r2SCAN-D4//rev-vdW-DF2 gives the sublimation Zr2(NMe2)8(s) → Zr2(NMe2)8(g) (hypothetical molecular crystal, C2/c, primitive cell containing 2 f.u., structure prototype: the Hf analog) (remark: the same calculation in rev-vdW-DF2 missed its lab check on differences between like compounds) a sublimation energy at 0 K without ZPE of 128.4 kJ mol⁻¹, an enthalpy of sublimation at 298 K of 125.4 kJ mol⁻¹ and a dispersion component (D4) of the static energy of sublimation of 87.3 kJ mol⁻¹.